First-principles data

## rhombohedral K$_3$Ag$_3$As$_2$ (R$\bar{3}$m)
r²SCAN results
K$_0$: 27 GPa

## Sc5AsSe5 (C2/m), (100) surface, 11.4 Å film
GGA-PBEsol results
surface energy per unit area: 1.35 J m-2